Calculated properties

Crystal, Case, Functional, Remark, Result
(101) face of α-cristobalite (SiO₂) bearing 4.9 single silanols (≡Si–OH) per square nanometre, "reaction O-AlMeCl* + H → O-AlCl(CH2)* + H2 (hydrogen abstraction by a radical; following O-H* + AlMe2Cl → O-AlMeCl* + CH4; the grafted Al is bonded to one O and one OH of the surface), 1.63 nm² supercell", r2SCAN+rVV10, not checked against measurements, "intrinsic activation energy (adsorbed state to transition state) 0.16 eV; ΔE_TS (vs. separated reactants) 0.08 eV; reverse barrier from the adsorbed products 0.36 eV; overall E_a (max. rise from any state to a later state, incl. desorption) 0.16 eV"
H/Si(110) at a coverage of one H on every top-layer Si atom, "etch step (*Si)(*SiH)2SiI + HI(g) → (*SiH)2SiI2 + *SiH (HI breaking the Si-Si back bond), 1.25 nm² surface cell", HSE06-D3(BJ)//r2SCAN+rVV10 with a CCSD(T) cluster correction, r2SCAN+rVV10 missed its lab check on barriers, barrier height ΔE‡ above the adsorbed pre-reaction complex 2.77 eV; ΔE_TS vs. isolated reactants 2.54 eV; reverse activation energy 2.83 eV; effective barrier (largest energy rise from an earlier to a later state along the pathway) 2.77 eV
"hydroxylated β-Ga₂O₃(010) surface (5.8 terminal OH nm⁻², 5.8 bridging OH nm⁻²)", "reaction O-H* + SnCl4 → O-SnCl3* + HCl (first ligand exchange), 1.37 nm² surface cell", rev-vdW-DF2//r2SCAN+rVV10, r2SCAN+rVV10 missed its lab check on barriers, ΔE‡ (from the adsorbed state) 1.24 eV; energy of the transition state above the separated reactants -0.25 eV; reverse barrier from the adsorbed products 0.11 eV
hydroxylated monoclinic HfO₂ (001) with a bridging OH density of 7.6 nm⁻², "reaction O-H* + O-TiCl3* → (O)2TiCl2* + HCl (later ligand exchange; following O-H* + TiCl4 → O-TiCl3* + HCl; the grafted Ti is bonded to two O and one OH of the surface), 1.06 nm² supercell", r2SCAN+rVV10, this method missed its lab check on barriers; no saddle was found, E_a 2.18 eV